Simulation summary

Calculations on an O atom (neighbours Ga at 1.91 Å (which has 6 O), In at 2.09 Å (5 O), In at 2.23 Å (6 O)) in amorphous ternary oxide containing indium and gallium in a mole ratio of 1 to 2 (melt-quench model no. 7, without defects, 1 eV smearing, energy calibration from the experimental ZnO peak position) with LAK with a full core hole on r2SCAN geometries (remark: such values missed their lab check; a learned potential made the glass) yield an onset of the O K-edge absorption (where the cross-section reaches 0.25 Mb) of 531.47 eV, a centroid of the O K-edge absorption (over 528 to 548 eV) of 538.79 eV, a peak energy of the O K-edge absorption (1st of 3 peaks) of 534.5 eV, a peak energy of the O K-edge absorption (2nd of 3 peaks) of 540.6 eV and a peak energy of the O K-edge absorption (3rd of 3 peaks) of 546.4 eV.
With r2SCAN with a full core hole, we obtain for an O atom (neighbours Ga at 1.85 Å (which has 5 O), Ga at 1.88 Å (4 O), Ga at 2.10 Å (5 O)) in amorphous In-Ga oxide (In:Ga = 1:5) (defect-free, quenched sample 6, 1 eV broadening, energy scale calibrated to ZnO's measured peak) (remark: such values missed their lab check; a learned potential made the glass) an onset of the O K-edge absorption (where the cross-section reaches 0.25 Mb) of 532.31 eV, a centroid of the O K-edge absorption (over 528 to 548 eV) of 538.85 eV, a peak energy of the O K-edge absorption (1st of 2 peaks) of 534.0 eV and a peak energy of the O K-edge absorption (2nd of 2 peaks) of 538.6 eV.
Calculations on an O atom (neighbours Zn at 2.05 Å (which has 4 O), Zn at 2.08 Å (4 O), In at 2.10 Å (5 O), In at 2.16 Å (4 O); 2.46 Å from the defect) at an O vacancy (charge +2; the missing O was bonded to 3 In and 1 Zn; nearest metals In at 2.5 Å, In at 2.6 Å, Zn at 2.7 Å, In at 2.9 Å and In at 3.4 Å) in a-InGaZnO (In:Ga:Zn = 3:1:1) (convolved with a 1 eV broadening function, energies calibrated on the observed peak of ZnO) with r2SCAN with half a core hole (remark: such values missed their lab check; a learned potential made the glass) yield an onset of the O K-edge absorption (where the cross-section reaches 0.25 Mb) of 531.53 eV, a centroid of the O K-edge absorption (over 528 to 548 eV) of 538.61 eV, a peak energy of the O K-edge absorption (1st of 3 peaks) of 534.2 eV, a peak energy of the O K-edge absorption (2nd of 3 peaks) of 538.0 eV and a peak energy of the O K-edge absorption (3rd of 3 peaks) of 545.6 eV.
Calculations on an O atom (neighbours Ga at 1.87 Å (which has 4 O), Zn at 1.88 Å (3 O), In at 2.07 Å (5 O); 3.83 Å from the defect) at an O vacancy (charge 0; the missing O was bonded to 2 In, 1 Ga and 1 Zn; nearest metals In at 1.8 Å, Zn at 1.9 Å, In at 2.3 Å, Zn at 3.2 Å and Ga at 3.2 Å) in amorphous In-Ga-Zn oxide (In:Ga:Zn = 1:3:2) (1 eV broadening, energy scale calibrated to ZnO's measured peak) with LAK with a full core hole on r2SCAN geometries (remark: such values missed their lab check; a learned potential made the glass; includes a lasting rearrangement of the glass) yield an onset of the O K-edge absorption (where the cross-section reaches 0.25 Mb) of 531.80 eV, a centroid of the O K-edge absorption (over 528 to 548 eV) of 538.86 eV, a peak energy of the O K-edge absorption (1st of 3 peaks) of 533.5 eV, a peak energy of the O K-edge absorption (2nd of 3 peaks) of 537.5 eV and a peak energy of the O K-edge absorption (3rd of 3 peaks) of 546.9 eV.
Calculations on an O atom (of a hydroxyl; neighbours Zn at 2.06 Å (which has 4 O), Zn at 2.21 Å (4 O), Zn at 2.30 Å (5 O); H at 0.973 Å; 0.97 Å from the defect) at interstitial H (charge +1; as a hydroxyl; nearest metals Zn at 2.5 Å, Zn at 2.5 Å, Zn at 2.7 Å, Zn at 2.9 Å and Zn at 3.2 Å) in amorphous Ga-Zn oxide (Ga:Zn = 1:2) (1 eV broadening, energy scale calibrated to ZnO's measured peak) with r2SCAN with half a core hole (remark: such values missed their lab check; a learned potential made the glass; includes a lasting rearrangement of the glass) yield an onset of the O K-edge absorption (where the cross-section reaches 0.25 Mb) of 533.39 eV, a centroid of the O K-edge absorption (over 528 to 548 eV) of 539.31 eV, a peak energy of the O K-edge absorption (1st of 3 peaks) of 536.1 eV, a peak energy of the O K-edge absorption (2nd of 3 peaks) of 538.3 eV and a peak energy of the O K-edge absorption (3rd of 3 peaks) of 540.8 eV.
With r2SCAN with half a core hole, we obtain for an O atom (neighbours Ga at 1.82 Å (which has 4 O), Ga at 1.83 Å (4 O), In at 2.10 Å (5 O)) in amorphous InGaZnO4 of low density (5.53 g/cm³) (defect-free, quenched sample 8, 1 eV broadening, energy scale calibrated to ZnO's measured peak) (remark: such values missed their lab check; a learned potential made the glass) an onset of the O K-edge absorption (where the cross-section reaches 0.25 Mb) of 532.48 eV, a centroid of the O K-edge absorption (over 528 to 548 eV) of 539.51 eV, a peak energy of the O K-edge absorption (1st of 2 peaks) of 533.7 eV and a peak energy of the O K-edge absorption (2nd of 2 peaks) of 538.0 eV.
With LAK with a full core hole on r2SCAN geometries, we obtain for an O atom (of a hydroxyl; neighbours Ga at 1.93 Å (which has 5 O), Zn at 2.02 Å (5 O), Zn at 2.14 Å (4 O); H at 0.983 Å; 0.98 Å from the defect) at interstitial H (charge +1; as a hydroxyl; nearest metals Zn at 2.3 Å, Ga at 2.6 Å, Ga at 2.6 Å, Zn at 2.6 Å and Zn at 2.7 Å) in amorphous ternary oxide containing gallium and zinc in a mole ratio of 1 to 1 (convolved with a 1 eV broadening function, energies calibrated on the observed peak of ZnO) (remark: such values missed their lab check; a learned potential made the glass) an onset of the O K-edge absorption (where the cross-section reaches 0.25 Mb) of 534.11 eV, a centroid of the O K-edge absorption (over 528 to 548 eV) of 539.95 eV, a peak energy of the O K-edge absorption (1st of 2 peaks) of 536.7 eV and a peak energy of the O K-edge absorption (2nd of 2 peaks) of 539.7 eV.
With r2SCAN with a full core hole, we obtain for the O atom (of those within 4 Å) whose 1s level changes most at an O vacancy (charge +2) in amorphous ternary oxide containing indium and zinc in a mole ratio of 1 to 1 (remark: such values missed their lab check; a learned potential made the glass; some sites aren't minima in HSE06; some sites include a lasting rearrangement of the glass) an onset of the O K-edge absorption (where the cross-section reaches 0.25 Mb, with 1 eV broadening, calibrated to ZnO's measured peak, mean over the 8 sites where it's bonded to 3 In and 1 Zn) of 531.41 eV, an onset of the O K-edge absorption (where the cross-section reaches 0.25 Mb, with 1 eV broadening, calibrated to ZnO's measured peak, mean over the 6 sites where it's bonded to 1 In and 3 Zn) of 531.58 eV, a centroid of the O K-edge absorption (over 528 to 548 eV, with 1 eV broadening, calibrated to ZnO's measured peak, mean over 32 sites) of 538.29 eV, a centroid of the O K-edge absorption (over 528 to 548 eV, with 1 eV broadening, calibrated to ZnO's measured peak, lowest of 32 sites) of 537.74 eV, a centroid of the O K-edge absorption (over 528 to 548 eV, with 1 eV broadening, calibrated to ZnO's measured peak, highest of 32 sites) of 538.80 eV and a scatter (1σ) of the centroid of the O K-edge absorption (over 32 sites) of 0.27 eV.
Calculations on an O atom (of a hydroxyl; neighbours Zn at 2.04 Å (which has 4 O), In at 2.21 Å (6 O), In at 2.27 Å (5 O); H at 0.981 Å; 0.98 Å from the defect) at interstitial H (charge +1; as a hydroxyl; nearest metals Zn at 2.4 Å, Zn at 2.5 Å, In at 2.6 Å, In at 2.7 Å and In at 2.9 Å) in amorphous ternary oxide containing indium and zinc in a mole ratio of 2 to 1 (convolved with a 1 eV broadening function, energies calibrated on the observed peak of ZnO) with LAK with a full core hole on r2SCAN geometries (remark: such values missed their lab check; a learned potential made the glass) yield an onset of the O K-edge absorption (where the cross-section reaches 0.25 Mb) of 533.84 eV, a centroid of the O K-edge absorption (over 528 to 548 eV) of 539.08 eV, a peak energy of the O K-edge absorption (1st of 2 peaks) of 536.4 eV and a peak energy of the O K-edge absorption (2nd of 2 peaks) of 546.2 eV.
With LAK with a full core hole on r2SCAN geometries, we obtain for an O atom (neighbours Ga at 1.82 Å (which has 4 O), Ga at 1.87 Å (4 O), Zn at 2.26 Å (5 O)) in amorphous ternary oxide containing gallium and zinc in a mole ratio of 5 to 1 (1 eV broadening applied, energies calibrated with the experimental ZnO peak, for defect-free quenched realization 4 after reorganising to a lower-energy structure) (remark: such values missed their lab check; a learned potential made the glass) an onset of the O K-edge absorption (where the cross-section reaches 0.25 Mb) of 532.28 eV, a centroid of the O K-edge absorption (over 528 to 548 eV) of 538.36 eV, a peak energy of the O K-edge absorption (1st of 2 peaks) of 534.5 eV and a peak energy of the O K-edge absorption (2nd of 2 peaks) of 546.1 eV.
Calculations on an O atom (neighbours Ga at 1.79 Å (which has 4 O), Ga at 1.95 Å (5 O), Zn at 1.97 Å (4 O)) in a-InGaZnO (In:Ga:Zn = 1:4:1) (melt-quench model no. 6, without defects, 1 eV smearing, energy calibration from the experimental ZnO peak position) with LAK with a full core hole on r2SCAN geometries (remark: such values missed their lab check; a learned potential made the glass) yield an onset of the O K-edge absorption (where the cross-section reaches 0.25 Mb) of 532.23 eV, a centroid of the O K-edge absorption (over 528 to 548 eV) of 538.85 eV, a peak energy of the O K-edge absorption (1st of 5 peaks) of 533.6 eV, a peak energy of the O K-edge absorption (2nd of 5 peaks) of 535.0 eV, a peak energy of the O K-edge absorption (3rd of 5 peaks) of 537.1 eV and a peak energy of the O K-edge absorption (4th of 5 peaks) of 539.4 eV.
With r2SCAN with half a core hole, we obtain for an O atom (neighbours Ga at 1.98 Å (which has 5 O), In at 2.11 Å (6 O), In at 2.16 Å (6 O), In at 2.19 Å (6 O)) in amorphous ternary oxide containing indium and gallium in a mole ratio of 2 to 1 (melt-quench model no. 5, without defects, 1 eV smearing, energy calibration from the experimental ZnO peak position) (remark: such values missed their lab check; a learned potential made the glass) an onset of the O K-edge absorption (where the cross-section reaches 0.25 Mb) of 532.23 eV, a centroid of the O K-edge absorption (over 528 to 548 eV) of 538.78 eV, a peak energy of the O K-edge absorption (1st of 3 peaks) of 534.4 eV, a peak energy of the O K-edge absorption (2nd of 3 peaks) of 538.4 eV and a peak energy of the O K-edge absorption (3rd of 3 peaks) of 540.5 eV.
With r2SCAN with half a core hole, we obtain for an O atom (neighbours Zn at 1.92 Å (which has 4 O), In at 2.03 Å (5 O), In at 2.11 Å (6 O)) in amorphous In-Ga-Zn oxide (In:Ga:Zn = 3:1:2) (defect-free, quenched sample 6, 1 eV broadening, energy scale calibrated to ZnO's measured peak) (remark: such values missed their lab check; a learned potential made the glass) an onset of the O K-edge absorption (where the cross-section reaches 0.25 Mb) of 531.34 eV, a centroid of the O K-edge absorption (over 528 to 548 eV) of 538.34 eV, a peak energy of the O K-edge absorption (1st of 2 peaks) of 533.3 eV and a peak energy of the O K-edge absorption (2nd of 2 peaks) of 537.5 eV.
With r2SCAN with a full core hole, we obtain for an O atom (neighbours Zn at 2.00 Å (which has 4 O), In at 2.18 Å (6 O), In at 2.22 Å (6 O), In at 2.25 Å (5 O)) in a-InGaZnO (In:Ga:Zn = 5:1:3) (melt-quench model no. 5, without defects, 1 eV smearing, energy calibration from the experimental ZnO peak position) (remark: such values missed their lab check; a learned potential made the glass) an onset of the O K-edge absorption (where the cross-section reaches 0.25 Mb) of 531.28 eV, a centroid of the O K-edge absorption (over 528 to 548 eV) of 538.28 eV, a peak energy of the O K-edge absorption (1st of 2 peaks) of 532.7 eV and a peak energy of the O K-edge absorption (2nd of 2 peaks) of 538.1 eV.
Calculations on an O atom (neighbours Ga at 1.81 Å (which has 4 O), Ga at 1.86 Å (5 O), Zn at 2.00 Å (4 O)) in amorphous Ga-Zn oxide (Ga:Zn = 2:1) (defect-free, quenched sample 1, 1 eV broadening, energy scale calibrated to ZnO's measured peak) with r2SCAN with half a core hole (remark: such values missed their lab check; a learned potential made the glass) yield an onset of the O K-edge absorption (where the cross-section reaches 0.25 Mb) of 532.58 eV, a centroid of the O K-edge absorption (over 528 to 548 eV) of 539.50 eV, a peak energy of the O K-edge absorption (1st of 3 peaks) of 535.9 eV, a peak energy of the O K-edge absorption (2nd of 3 peaks) of 539.3 eV and a peak energy of the O K-edge absorption (3rd of 3 peaks) of 543.3 eV.
Calculations on an O atom (neighbours Zn at 1.88 Å (which has 4 O), Zn at 1.90 Å (4 O), Zn at 1.90 Å (4 O)) in amorphous ternary oxide containing gallium and zinc in a mole ratio of 1 to 5 (melt-quench model no. 5, without defects, 1 eV smearing, energy calibration from the experimental ZnO peak position) with LAK with a full core hole on r2SCAN geometries (remark: such values missed their lab check; a learned potential made the glass) yield an onset of the O K-edge absorption (where the cross-section reaches 0.25 Mb) of 531.34 eV, a centroid of the O K-edge absorption (over 528 to 548 eV) of 538.71 eV, a peak energy of the O K-edge absorption (1st of 3 peaks) of 534.6 eV, a peak energy of the O K-edge absorption (2nd of 3 peaks) of 538.5 eV and a peak energy of the O K-edge absorption (3rd of 3 peaks) of 546.7 eV.
With r2SCAN with a full core hole, we obtain for an O atom (neighbours In at 2.05 Å (which has 4 O), In at 2.11 Å (6 O), In at 2.28 Å (6 O)) in a-InGaZnO (In:Ga:Zn = 3:2:1) (melt-quench model no. 5, without defects, 1 eV smearing, energy calibration from the experimental ZnO peak position) (remark: such values missed their lab check; a learned potential made the glass) an onset of the O K-edge absorption (where the cross-section reaches 0.25 Mb) of 531.10 eV, a centroid of the O K-edge absorption (over 528 to 548 eV) of 537.93 eV, a peak energy of the O K-edge absorption (1st of 3 peaks) of 532.7 eV, a peak energy of the O K-edge absorption (2nd of 3 peaks) of 536.6 eV and a peak energy of the O K-edge absorption (3rd of 3 peaks) of 538.4 eV.
Calculations on an O atom (neighbours Zn at 2.03 Å (which has 4 O), Zn at 2.06 Å (4 O), Zn at 2.11 Å (5 O), In at 2.38 Å (6 O)) in amorphous ternary oxide containing indium and zinc in a mole ratio of 1 to 2 (melt-quench model no. 1, without defects, 1 eV smearing, energy calibration from the experimental ZnO peak position) with r2SCAN with a full core hole (remark: such values missed their lab check; a learned potential made the glass) yield an onset of the O K-edge absorption (where the cross-section reaches 0.25 Mb) of 531.43 eV, a centroid of the O K-edge absorption (over 528 to 548 eV) of 537.83 eV, a peak energy of the O K-edge absorption (1st of 2 peaks) of 534.1 eV and a peak energy of the O K-edge absorption (2nd of 2 peaks) of 536.9 eV.
With r2SCAN with a full core hole, we obtain for an O atom (neighbours Ga at 1.84 Å (which has 4 O), Ga at 1.88 Å (5 O), Zn at 2.03 Å (4 O)) in amorphous In-Ga-Zn oxide (In:Ga:Zn = 1:2:1) (defect-free, quenched sample 5, 1 eV broadening, energy scale calibrated to ZnO's measured peak) (remark: such values missed their lab check; a learned potential made the glass) an onset of the O K-edge absorption (where the cross-section reaches 0.25 Mb) of 532.46 eV, a centroid of the O K-edge absorption (over 528 to 548 eV) of 538.46 eV, a peak energy of the O K-edge absorption (1st of 2 peaks) of 536.1 eV and a peak energy of the O K-edge absorption (2nd of 2 peaks) of 545.0 eV.
With LAK with a full core hole on r2SCAN geometries, we obtain for an O atom (neighbours Ga at 1.87 Å (which has 4 O), Ga at 1.94 Å (3 O), In at 2.21 Å (6 O); 3.27 Å from the defect) at an O vacancy (charge 0; the missing O was bonded to 2 In and 2 Ga; nearest metals Ga at 1.5 Å, Ga at 1.7 Å, In at 2.5 Å, In at 2.7 Å and In at 3.6 Å) in amorphous ternary oxide containing indium and gallium in a mole ratio of 3 to 1 (convolved with a 1 eV broadening function, energies calibrated on the observed peak of ZnO) (remark: such values missed their lab check; a learned potential made the glass) an onset of the O K-edge absorption (where the cross-section reaches 0.25 Mb) of 532.16 eV, a centroid of the O K-edge absorption (over 528 to 548 eV) of 538.55 eV, a peak energy of the O K-edge absorption (1st of 3 peaks) of 534.2 eV, a peak energy of the O K-edge absorption (2nd of 3 peaks) of 540.5 eV and a peak energy of the O K-edge absorption (3rd of 3 peaks) of 545.1 eV.
Calculations on the mean spectrum of 8 random O atoms in a-InGaZnO (In:Ga:Zn = 2:1:3) (melt-quench model no. 7, without defects, 1 eV smearing, energy calibration from the experimental ZnO peak position) with r2SCAN with half a core hole (remark: such values missed their lab check; a learned potential made the glass) yield an onset of the O K-edge absorption (where the cross-section reaches 0.25 Mb) of 531.90 eV, a centroid of the O K-edge absorption (over 528 to 548 eV) of 538.72 eV and a peak energy of the O K-edge absorption (the only peak) of 537.4 eV.
Calculations on an O atom (neighbours Ga at 1.78 Å (which has 4 O), In at 2.05 Å (5 O), In at 2.18 Å (6 O)) in a-InGaZnO (In:Ga:Zn = 2:3:1) (melt-quench model no. 5, without defects, 1 eV smearing, energy calibration from the experimental ZnO peak position) with r2SCAN with half a core hole (remark: such values missed their lab check; a learned potential made the glass) yield an onset of the O K-edge absorption (where the cross-section reaches 0.25 Mb) of 531.91 eV, a centroid of the O K-edge absorption (over 528 to 548 eV) of 538.81 eV, a peak energy of the O K-edge absorption (1st of 3 peaks) of 534.3 eV, a peak energy of the O K-edge absorption (2nd of 3 peaks) of 538.1 eV and a peak energy of the O K-edge absorption (3rd of 3 peaks) of 547.2 eV.
With r2SCAN with half a core hole, we obtain for an O atom (neighbours Zn at 1.96 Å (which has 4 O), Zn at 2.04 Å (4 O), In at 2.15 Å (6 O), In at 2.15 Å (5 O)) in a-InGaZnO (In:Ga:Zn = 1:1:2) (melt-quench model no. 6, without defects, 1 eV smearing, energy calibration from the experimental ZnO peak position) (remark: such values missed their lab check; a learned potential made the glass) an onset of the O K-edge absorption (where the cross-section reaches 0.25 Mb) of 531.36 eV, a centroid of the O K-edge absorption (over 528 to 548 eV) of 538.86 eV, a peak energy of the O K-edge absorption (1st of 5 peaks) of 532.8 eV, a peak energy of the O K-edge absorption (2nd of 5 peaks) of 538.3 eV, a peak energy of the O K-edge absorption (3rd of 5 peaks) of 541.2 eV and a peak energy of the O K-edge absorption (4th of 5 peaks) of 543.3 eV.
With LAK with a full core hole on r2SCAN geometries, we obtain for an O atom (of a hydroxyl; neighbours Ga at 1.89 Å (which has 5 O), Zn at 1.93 Å (4 O); H at 0.995 Å; 0.99 Å from the defect) at interstitial H (charge +1; as a hydroxyl; nearest metals Ga at 2.3 Å, Zn at 2.4 Å, Ga at 2.8 Å, In at 3.1 Å and Zn at 3.2 Å) in a-InGaZnO (In:Ga:Zn = 4:2:3) (convolved with a 1 eV broadening function, energies calibrated on the observed peak of ZnO) (remark: such values missed their lab check; a learned potential made the glass) an onset of the O K-edge absorption (where the cross-section reaches 0.25 Mb) of 533.95 eV, a centroid of the O K-edge absorption (over 528 to 548 eV) of 539.37 eV and a peak energy of the O K-edge absorption (the only peak) of 538.8 eV.